AgMg₂InSe₄ (Pmn2₁, #31) by at 0 K, r2SCAN+rVV10 → largest clamped Pockels coefficient r 2.15 pm/V, largest clamped n³r 28.0 pm/V, clamped n³r over the permittivity along the field in the best direction 3.42 pm/V